First-principles data

Compound  Symmetry  System  Functional  Remark  Result
amorphous ZrF4  -  top Zr atom (originally bonded to 6 F), 1.39 nm² cell  r²SCAN+rVV10  one site of one small amorphous model  Bader charge of the Zr atom 2.89 e; length of the Zr atom's shortest bond to the surface 2.02 Å
amorphous SiO2 with 4.1 OH per nm²  -  reaction O-H* + AlMe3 → O-AlMe2* + CH4 (AlMe3 = trimethylaluminium) at a full inhibitor layer of acetic acid (bound by AcOH + OH* → C2H3O2* + H2O; 3.4 per nm²), 1.45 nm² cell, gas at 10 Pa  transition-state theory on optB88-vdW//r²SCAN+rVV10  not checked against measurements; one patch of a glass that a learned potential made; the slab has a lower form; with estimated vibrations  Arrhenius activation energy of the reaction from the adsorbed state (250 °C) 1.02 eV; log10 of the rate constant of the reaction from the adsorbed state in s⁻¹ (250 °C) 3.3; log10 of the reverse rate constant in s⁻¹ (250 °C) -12.8; Arrhenius activation energy of desorption of the gaseous product (250 °C) 0.12 eV; log10 of the rate constant of desorption of the gaseous product in s⁻¹ (250 °C) 11.7; log10 of the reaction probability per collision (250 °C) -3.9
Al8Mo3  #12  0.2 at.% excess Mo, cell with β = 101°  r²SCAN + dilute-defect thermodynamics  this method missed its lab check on diffusion in compounds  effective activation energy at 300 °C of diffusion by the Al vacancy, formation plus migration (along b) 2.39 eV; effective activation energy at 300 °C of diffusion by the Al interstitial, formation plus migration (along b) 4.70 eV
gaseous Co(C8H7F3NO2)2 (C8H7F3NO2 has SMILES Cc1nc(C=C([O-])C(F)(F)F)oc1C)  -  from the crystal with space group P21/c, 4 formula units per primitive cell  r²SCAN on an unrelaxed geometry taken from a crystal  -  energy of the S = 1/2 state relative to the S = 3/2 state 73 kJ/mol; energy of the S = 5/2 state relative to the S = 3/2 state 276 kJ/mol
clean Co(0001)  -  reaction Ru(tmm)(CO)3 → Ru(tmm)(CO)2* + CO* (Ru(tmm)(CO)3 = tricarbonyl(trimethylenemethane)ruthenium) at a full inhibitor layer of acetic acid (bound by AcOH → C2H3O2* + ½ H2; 6.8 per nm²), 1.47 nm² cell, gas at 10 Pa  transition-state theory on optB88-vdW//r²SCAN+rVV10  not checked against measurements; a structure isn't fully relaxed; a surface atom is drawn up, over an unknown barrier; from a constrained structure, not a true saddle; the final products' energy is unknown; the inhibitors move aside, over an unknown barrier; with estimated vibrations  log10 of the net rate per site in s⁻¹, ignoring competing reactions (150 °C) -31.3; log10 of the net rate per site in s⁻¹, ignoring competing reactions (250 °C) -25.6; log10 of the net rate per site in s⁻¹, ignoring competing reactions (350 °C) -21.6
hydroxylated MgO(111) (13.1 bridging OH/nm²)  -  O atom (in ClMoO2; bonded to Mo; accepting an H bond from O; one of 2 alike) of the adsorbed product of the step O-H* + MoO2Cl2 → O-MoO2Cl* + HCl, coverage 1.09 per nm²  PBEsol ΔSCF on r²SCAN+rVV10 geometries  its lab check passed, but had no case like this; the product may have lower forms; less sure, as electrons probably drifted into a level that the hole pulls down  core-level O 1s binding energy (from the vacuum level of the adsorbate-free surface, calibrated to one measured line) 533.38 eV; core-level O 1s binding-energy shift (relative to the substrate's own line) 1.01 eV
a regular Si-Si bond near the interface of SiO2 on Si0.75Ge0.25(001) strained to Si  -  1.6 Å into the Si0.75Ge0.25 from interface 1, at a site bonded to 1 O + 3 Si  r2SCAN meta-GGA  one site in one model; the same calculation in HSE06 missed its lab check  effective correlation energy U (charge +1) -0.77 eV
gaseous Sc(NH2)2  -  name: diamidoscandium  ωB97M-V//ωB97X-D3(BJ)  -  change in the cation's energy on relaxing from the neutral's geometry -0.14 eV; change in the anion's energy on relaxing from the neutral's geometry -0.03 eV
ordinary Al–O bond in the vicinity of the interface of amorphous HfO2 on amorphous Al2O3  -  0.3 Å into the amorphous Al2O3 from interface 2, total charge 0, reaction: among the atoms of Al-O + H2, a step that breaks H-H and forms Hf-H, Hf-H and O-H  r²SCAN+rVV10  one path at one site in one model; a more direct path may be much lower; not checked against measurements  energy of the transition state relative to the neutral site alone and H2 in the gas 1.88 eV
aqueous-phase [Co(C3H3O4)(H2O)5]+  -  octahedral, quartet, ligand bound by 1 carboxyl O, protonated at carboxyl O; ligand, in any protonation state: malonate  ωB97M-V/SMD//B3LYP-D4 with no outer waters  -  Wiberg bond order from Co to the ligand's carboxyl O 0.18; lowest Wiberg bond order from Co to water 0.15; highest Wiberg bond order from Co to water 0.17
neutral Ar atom interacting with a neutral Mn atom in vacuum  -  lowest electronic state found, head-on collision, by centre-of-mass energy  scalar-relativistic LDA  not checked against measurements  distance of closest approach (at 1000 eV) 0.479 Å; distance of closest approach (at 3000 eV) 0.3207 Å
the gas-phase dissociation RhClBr2 → RhClBr + Br  -  -  r²SCAN-D4//ωB97X-D3(BJ)  not checked against measurements; a ground state's spin is unsure  bond dissociation energy at 0 K 1.96 eV
bare TiN(100)  -  reaction RuCp2 → C10H9Ru* + H* (by C-H scission, on the surface's metal atoms; RuCp2 = bis(cyclopentadienyl)ruthenium), 1.16 nm² cell  optB88-vdW//r²SCAN+rVV10  r2SCAN+rVV10 missed its lab check on barriers  activation barrier (from the adsorbed state) 1.43 eV; transition-state energy (relative to the separated reactants) 0.68 eV
2H-MoSe2:P (P63/mmc, [P] = 5.0×10²⁰ cm⁻³, 1.56% of Se sites)  -  bulk layered crystal, periodic array of neutral dopants, at the undoped r2SCAN+rVV10 lattice, no spin-orbit coupling  r²SCAN on r²SCAN+rVV10 geometries  not checked against measurements; the mass is rough, as the band is strongly mixed  band velocity relative to the undoped band's (corrected for the array's band folding, at the Fermi surface) 0.84
amorphous In-Zn oxide (In:Zn = 1:5)  -  O atom (neighbours Zn at 1.99 Å (which has 4 O), Zn at 2.00 Å (3 O), Zn at 2.01 Å (4 O), Zn at 2.15 Å (4 O); 2.68 Å from the defect) at an O vacancy (charge +1; the missing O was bonded to 4 Zn; nearest metals Zn at 1.8 Å, Zn at 2.1 Å, Zn at 2.3 Å, Zn at 2.6 Å and Zn at 3.6 Å)  HSE06 on r²SCAN geometries  a learned potential made the glass; it may ionize in a larger cell; this form is never the stable one in HSE06  net s spin on the atom (in its PAW sphere) 0.006 electrons; net p spin on the atom (in its PAW sphere) 0.035 electrons
In4AsP3  #215  Ta_i, an ordered alloy  DD-RSH-CAM  a lower state may be missing; a charge may not be stable; this method missed its lab check  highest stable charge 5 e
nonpolar o-phase (Pbcn) HfO2 (100) film with 5 layers of metal ions and vacuum on both sides  -  indexed on a 4.9 × 5.7 × 5.2 Å cell, bare  r²SCAN+rVV10  this method missed its lab check  change from the bulk in the spacing between cation layers 1 and 2 (counted from the surface, mean of both faces) -0.7 %; change from the bulk in the spacing between cation layers 2 and 3 (counted from the surface, mean of both faces) 0.1 %
gaseous GaMe3  -  name: trimethylgallium (TMGa)  ωB97X-D3(BJ)  -  zero-point energy 2.907 eV
amorphous In-Zn-O with In:Zn = 1:1  -  Zn atom (neighbours O at 1.87, 1.90, 2.11 and 2.37 Å; nearest metal In at 3.15 Å; 1.92 Å from the defect) at an O vacancy (charge +1; the missing O was bonded to 1 In and 3 Zn; nearest metals In at 1.8 Å, Zn at 1.9 Å, Zn at 2.2 Å, Zn at 2.6 Å and Zn at 3.3 Å)  HSE06 on r²SCAN geometries  not checked against measurements; a learned potential made the glass; it may ionize in a larger cell; the isotropic part lacks core polarization; this form is never the stable one in HSE06  isotropic ⁶⁷Zn hyperfine coupling 16.5 MHz; principal ⁶⁷Zn hyperfine value (smallest in size) 12.1 MHz; principal ⁶⁷Zn hyperfine value (middle in size) 14.3 MHz; principal ⁶⁷Zn hyperfine value (largest in size) 23.1 MHz
Ti on Al's site in a stack of amorphous Al2O3 between Mo(110) electrodes  -  2.6 Å from the electrode's outer plane at interface 1, at a site bonded to 4 O, 8.9×10¹³ per cm²  DFT (PBEsol)  one site in one model; not checked against measurements  formation energy at the electrode's Fermi level (against hcp Ti and fcc Al) 0.21 eV
second transition state in the aqueous cleavage of the Si-O bond of Si(OH)2-O in the ring Si(OH)2O(SiH2O) (a cluster model of strained SiO2) by water (helped by H3PO4)  -  3 further explicit waters, etchant at 1 mol/L, associative path; at this point: Si-O breaks and 3 H transfers  B3LYP-D4/C-PCM  -  Si-O distance (bond to the leaving group) 2.013 Å; magnitude of the imaginary frequency 242 cm-1
the gas-phase dissociative ionization e⁻ + SnMe2(OH)2 → SnMe2(OH) + OH⁺ + 2 e⁻  -  -  CCSD(T)//ωB97X-D3(BJ)  not checked against measurements  thermochemical threshold energy at 0 K 17.08 eV
the gas-phase insertion SiCl4 + SiH2 → SiH2ClSiCl3  -  -  ωB97X-D3(BJ)  -  Hirshfeld charge on the Si at the reaction site in the product 0.25 e
a shorted capacitor of tetragonal (P4mm) PbTiO3 (001) between SrO-ended SrRuO3(001) electrodes  -  17 cation planes thick, ending in TiO2, cubic perovskite SrRuO3 strained to fit the film, abrupt single-domain model, with Hf in place of all the outermost cations at its top interface, polarized toward the top interface, planes counted from the interface that the polarization points away from  r²SCAN+rVV10  not checked against measurements  density of states at the Fermi level in cation plane 13 1.5e-05 per eV per cation; density of states at the Fermi level in cation plane 14 1.1e-05 per eV per cation; density of states at the Fermi level in cation plane 15 0.00034 per eV per cation; density of states at the Fermi level in cation plane 16 0.00075 per eV per cation; density of states at the Fermi level in cation plane 17 0.0085 per eV per cation